With r2SCAN ΔSCF, we obtain for a P-for-Si substitution neighboring a vacancy on the Zr sublattice in zircon (ZrSiO4) (charge -3, atom: O with 1 P at 1.50 Å and 1 Zr at 2.10 Å, 1.5 Å from the defect) (remark: such values missed their lab check) a ΔEB(O 1s) relative to the perfect crystal of -0.51 eV, an initial-state component of the oxygen 1s XPS chemical shift, referenced to the defect-free host of -0.84 eV and a core-hole screening component of the oxygen 1s XPS chemical shift vs. the defect-free crystal of 0.33 eV.
Calculations on wurtzite AlN doped with O (6.25% of anion sites), charge-compensated by cation vacancies (2.08% of cation sites) ((0001) film at -1% biaxial strain, Al47N45O3 cell, uniform polarization reversal through the layered hexagonal structure) with r2SCAN+rVV10 yield a cell volume per cation at the saddle point of 18.13 Å^3, a saddle-point c/a ratio of 1.443 and a computed bandgap energy (at the transition state) of 4.34 eV.
Calculations on the aqueous reaction of water with the SiGe model cluster SiH2(GeH3)-GeH3 that breaks the Si–Ge bond (4 further explicit waters, in pure water, direct path with no adduct) with LC-ωPBE-D3(BJ)/SMD//B3LYP-D4 (remark: this method missed its lab check; ωB97M-V's barriers for Ge and SiGe are far above those from measured etch rates) yield an effective activation Gibbs energy at 25 °C (maximum rise above the lowest preceding minimum, reactants included) of 138.0 kJ/mol and a log10 of the per-bond transition state theory rate in s⁻¹ at 25 °C in pure H2O of -11.4.
Calculations on Ba on Hf's site next to Ta on Hf's site in monoclinic HfO2 (P21/c) (charge -2, spin 1/2, about C1 symmetry, nucleus: O with 1 Ta at 2.06 Å and 2 Hf at 2.08 to 2.14 Å, 2.06 Å from the atom with the most spin) with HSE yield a smallest-magnitude principal value of the ¹⁷O hyperfine tensor of -3.31 MHz, an intermediate-magnitude principal value of the ¹⁷O hyperfine tensor of 6.27 MHz, a largest-magnitude principal value of the ¹⁷O hyperfine tensor of 8.15 MHz and a core correction A1c to the ¹⁷O Fermi-contact hyperfine coupling of 0.98 MHz.
Calculations on an ordered monolayer of the phosphonic acid C12H27O3P (R-PO(OH)2 → RPO3* + H2, R = dodecyl) on clean Cu(111) (5.21 molecules per nm², 2 per cell) with optB88-vdW on rev-vdW-DF2 geometries (remark: not checked against measurements; the molecules pull a cation off the surface, and may etch it) yield a ΔE_rxn per molecule (vs uncoated surface + gas, negative if favourable) of -1.99 eV.
With binary-encounter-Bethe (BEB) theory on G0W0 levels//ωB97X-D3(BJ), we obtain for gaseous Pt(O2CH)2 (name: bis(formato)platinum) (remark: not checked against measurements) a total electron ionization cross section at 70 eV of 16.5 Å², a total electron ionization cross section at 100 eV of 16.7 Å², a total electron ionization cross section at 200 eV of 14.1 Å², a total electron ionization cross section at 500 eV of 8.77 Å² and a total electron ionization cross section at 1000 eV of 5.44 Å².
With rev-vdW-DF2, we obtain for an adlayer of CH3O on Al/Ru-terminated RuAl(110) (1.01 nm² cell) (remark: not checked against measurements; the surface itself rearranges; at best metastable in rev-vdW-DF2; may be far too high, as forms that rebuild the surface were set aside) an integral formation energy per adsorbate at 12.8 nm⁻² coverage, vs. CH4(g), H2O(g) and H2(g) of 1.41 eV.
Calculations on a self-supporting film (orientation (110), thickness 3.1 nm) of Al1 Sc1 (#221) (13 atomic layers) with RPBE on rescaled r2SCAN geometries yield a g(EF), electronic density of states per atom at the Fermi level of 0.482 states/(eV atom).
Calculations on the band of the N-H stretch of weakly hydrogen-bonded NH bonded to two Si (one mode per cell) at the reacting site after the step N-H* + SiHCl3 → N-SiHCl2* + HCl on β-Si3N4(0001) (NH2: 6.0 nm⁻², NH: 6.0 nm⁻²) (1.5 nm² cell) with rev-vdW-DF2 (remark: the product may have lower forms) yield an average bond length for the stretching mode of 1.026 Å.
With r²SCAN, we obtain for Li diffusion via vacancies in Al1 Os1 (#221) (on Al's site, paired with a vacancy of Al) (remark: not checked against measurements; a lower, disordered structure isn't counted; in the lowest pair an atom of Os has filled the Al vacancy and left its own site empty) an impurity–vacancy binding energy (positive if attractive) of 0.37 eV.
Calculations on cyclo[CH(SiCl2)CHCHCHCH] adsorbed on Si/Ti-terminated C54-TiSi2(131) (axes a < b < c) with rev-vdW-DF2 (remark: this method missed its lab check; some starts fell apart, so it may be short-lived) yield an E_f (vs. HCl(g), SiH4(g), CH4(g), H2(g)) of 1.46 eV.
With HSE06 on r2SCAN geometries, we obtain for a Ga atom (with a share of the trapped electrons; neighbours O at 1.88, 1.88 and 1.94 Å; nearest metal In at 2.67 Å; 1.5 Å from the defect) at an O vacancy (charge 0; the missing O was bonded to 1 In and 2 Ga; nearest metals Ga at 1.5 Å, In at 1.6 Å, Ga at 2.6 Å, Ga at 3.3 Å and In at 3.4 Å) in amorphous indium-gallium oxide (1:1 In:Ga) (remark: such values missed their lab check; a learned potential made the glass; the sign means little, as η is near 1) a quadrupole interaction constant C_Q of the ⁷¹Ga nucleus of 13.1 MHz and an asymmetry parameter η of the electric field gradient tensor of 0.99.
With r²SCAN, we obtain for a self-supporting film (orientation (100), thickness 4.88 nm) of Al1 Pt1 (#198) (40 atomic layers, both faces Al/Pt-terminated and cut 0.92 Å above the next Al/Pt layer, 300 K, current along the more conductive in-plane <100> axis, by projection on atomic spheres) a fraction of the ballistic conductance carried by layer 13 from the top (Al/Pt) of 1.9 %, a fraction of the ballistic conductance carried by layer 14 from the top (Al/Pt) of 2.1 %, a fraction of the ballistic conductance carried by layer 15 from the top (Al/Pt) of 2.1 %, a fraction of the ballistic conductance carried by layer 16 from the top (Al/Pt) of 2.1 %, a fraction of the ballistic conductance carried by layer 17 from the top (Al/Pt) of 2.2 % and a fraction of the ballistic conductance carried by layer 18 from the top (Al/Pt) of 2.3 %.
With optB88-vdW//rev-vdW-DF2, we obtain for the reaction Rh(acac)(cod)* → Rh(CH3C(O)CHC(CH2)O)(cod)* + H* on Rh(111) precovered with 10.2 Si per nm² (1.57 nm² cell, acac: acetylacetonate, cod: 1,5-cyclooctadiene) (remark: the same calculation in rev-vdW-DF2 missed its lab check on clean surfaces' barriers; a bond is so stretched that an adsorbate may be little more than its pieces; an adsorbed state may be short-lived) an intrinsic activation energy of the surface step, from the adsorbed reactant of 1.28 eV.
With r2SCAN on r2SCAN+rVV10 geometries, we obtain for an O atom (in C5H5FeO3; bonded to O and C; one of 2 alike) of the adsorbed product of the step O-Fe(C5H5)* + O3 → O-Fe(C5H5O3)* (earlier: FeCp2 binds at O-H and loses Cp as CpH) on α-cristobalite SiO2(101) with 4.9 single silanols per nm² (coverage 0.61 per nm²) (remark: the product may have lower forms) a ground-state partial charge on O from Bader analysis of -0.53 e and a range (max − min) of O 1s shifts over like atoms in the initial-state approximation of 0.14 eV.
Calculations on a K interstitial in ordered Ga0.75Al0.25P (#215) (an ordered alloy) with DD-RSH-CAM (remark: the carriers may be the host's own; a lower state may be missing; a further charge may be stable; this method missed its lab check) yield an only stable charge state of 1 e.
Calculations on the reaction Hf(N(CH3)2)(NH3)(Cp)* → Hf(N(CH3)2)(NH2)(Cp)* + H* on Hf/N-terminated HfN(100) with r2SCAN+rVV10//rev-vdW-DF2 (remark: this method puts whole depositions too far uphill) yield a ΔE of reaction with adsorbates at infinite separation of -2.05 eV.
With r2SCAN molecular dynamics, we obtain for the recoil ejection of B from the surface of freestanding monolayer h-BN (kick 25° from the outward normal at a random open azimuth to the B atom, which has 3 B-N bonds to the surface and is outermost, 4.06 nm² cell at 0 K, one trajectory after a recoil of 21.0 eV) an instantaneous restoring force experienced by B at time 3.34 fs of 7.40 eV/Å, an instantaneous restoring force experienced by B at time 6.62 fs of 7.95 eV/Å, an instantaneous restoring force experienced by B at time 10.61 fs of 6.98 eV/Å, an instantaneous restoring force experienced by B at time 15.41 fs of 3.33 eV/Å, an instantaneous restoring force experienced by B at time 20.91 fs of 3.05 eV/Å and an instantaneous restoring force experienced by B at time 28.61 fs of 2.25 eV/Å.
With HSE06 ΔSCF on r2SCAN+rVV10 geometries, we obtain for a C atom (bonded to 3 H and C; one of 3 alike) of intact adsorbed dicobalt hexacarbonyl tert-butylacetylene on hydroxylated monoclinic ZrO2 (-111) facet with 4.5 μ-OH groups per nm² (coverage 0.75 per nm²) (remark: its lab check passed, but had no case like this; at best metastable, as a reacted form is lower; less sure, as electrons probably drifted into a level that the hole pulls down) a BE(C 1s) relative to E_vac of the surface prior to adsorption (single-line experimental calibration) of 289.69 eV.
With DD-r2SCAN, we obtain for Ca on Ga's site next to interstitial H in wurtzite GaN (P63mc) (in its lowest form at each charge) (remark: not checked against measurements) a relaxation volume ΔV_rel of the 0 charge state of 12.9 Å^3, a formation energy sensitivity to equibiaxial tensile strain in the (001) plane for the defect with charge 0, ∂E_form/∂ε of -288 meV/%, a minimum ∂E_form/∂ε over orientations, uniaxial tension along [100] with lateral relaxation, charge state 0 of -103 meV/% and a highest slope of formation energy vs. tensile strain among defect orientations, uniaxial stress along [100], charge 0 of -94 meV/%.
Calculations on an O atom (bonded to 3 Ga at 1.84 to 2.10 Å) in amorphous indium-gallium oxide (1:2 In:Ga) (defect-free, quenched sample 5) with r²SCAN (remark: such values missed their lab check; a learned potential made the glass) yield a ¹⁷O C_Q of 5.24 MHz and an asymmetry parameter η of the electric field gradient tensor of 0.58.
With HSE06 on r2SCAN+rVV10 geometries, we obtain for non-polar orthorhombic (Pbcn) ZrO2 with Ba on 6.25% of the cation sites and Nb on 12.5% of the cation sites (stress-free, one quasi-random Zr26Nb4Ba2O64 cell) (remark: not checked against measurements) a computed bandgap energy (counting any defect levels) of 4.63 eV.
Calculations on an O atom (of a hydroxyl; neighbours Ga at 1.92 Å (which has 5 O), Zn at 2.17 Å (5 O), Zn at 2.31 Å (5 O); H at 0.984 Å; 0.98 Å from the defect) at interstitial H (charge -1; as a hydroxyl; nearest metals Ga at 2.5 Å, Zn at 2.5 Å, Ga at 2.5 Å, Ga at 2.5 Å and Ga at 2.7 Å) in amorphous InGaZnO_x (In/Ga/Zn molar ratio 1/4/1) with LAK ΔSCF on r2SCAN geometries (remark: a learned potential made the glass; metals trap two of the electrons, and in HSE06 such forms are almost never as stable as charge +1; includes a lasting rearrangement of the glass; without the cell's charged background, about 0.2 eV higher per unit of positive charge) yield an O 1s binding energy relative to the average for oxygen in the defect-free film of 0.48 eV.
Calculations on a P-for-Si substitution neighboring a vacancy on the Si sublattice in Hf1 O4 Si1 (#141) (charge -3, atom: Si with 6 O at 1.79 to 1.81 Å, part of the defect) with HSE06 ΔSCF on r2SCAN geometries (remark: such values missed their lab check; the frozen core may make Si's shifts 10 to 20% too large) yield a ΔEB(Si 2p) relative to the perfect crystal of -0.91 eV.